Simulation summary

| crystal | symmetry | case | method | remark | result |
|---|---|---|---|---|---|
| Sb4S3 | R-3m | - | r²SCAN+rVV10 | - | lattice constant a 4.026 angstrom; lattice parameter c 39.54 angstrom; crystallographic density D$_x$ 5.236 g cm⁻³; average nearest-neighbor distance ⟨d$_{NN}$⟩ 2.768 angstrom; shortest bond length from S to its first coordination sphere 2.700 angstrom; longest S–X distance (X = first-shell neighbor) 2.895 angstrom |
| In1 Np2 Pt2 | P4/mbm, no. 127 | - | PBEsol | not the ground state | lattice constant a 7.630 angstrom; lattice parameter c 3.653 angstrom; crystallographic density D$_x$ 15.29 g cm⁻³; average nearest-neighbor distance ⟨d$_{NN}$⟩ 2.845 angstrom |
| Mo2 Ni1 Si2 | C2/m, no. 12 | under uniaxial strain of -1% in the [001] direction | r2SCAN | - | lattice constant a 9.619 angstrom; b-axis lattice constant 3.552 angstrom; lattice parameter c 8.800 angstrom; crystallographic density D$_x$ 7.723 g cm⁻³; average nearest-neighbor distance ⟨d$_{NN}$⟩ 2.310 angstrom; shortest bond length from Si to its first coordination sphere 2.158 angstrom |
| Co4 Hf3 V1 | P4/mmm, no. 123 | biaxial ε$_∥$ = +1%, (001) plane | PBEsol | - | lattice constant a 3.100 angstrom; lattice parameter c 11.99 angstrom; crystallographic density D$_x$ 11.84 g cm⁻³; average nearest-neighbor distance ⟨d$_{NN}$⟩ 2.639 angstrom; shortest bond length from V to its first coordination sphere 2.551 angstrom; longest V–X distance (X = first-shell neighbor) 2.551 angstrom |